First-principles data

According to HSE, a beryllium-on-zinc substitution in ilmenite-type zinc tin trioxide (R-3) (on 1 of 8 sublattice sites) has a substitution energy of -1.24 eV. At the HSE level, a tantalum-on-titanium substitution in Ti<sub>2</sub>CaO<sub>4</sub> (Cmcm) (on 1 of 12 sublattice sites) shows a substitution energy of 2.29 eV. At the r2SCAN+rVV10 level, a palladium-on-cobalt substitution (next to 8 Si) in Co<sub>3</sub>VSi<sub>5</sub> (I-4m2) (on 1 of 12 sublattice sites) shows a substitution energy of 0.17 eV. At the HSE level, an arsenic-on-tellurium substitution (site 4 of 4) in Pb<sub>7</sub>SSe<sub>2</sub>Te<sub>4</sub> (P1) (on 1 of 8 sublattice sites) (remark: doubtful: it includes the strain energy of another functional's geometry) shows a substitution energy of 1.45 eV.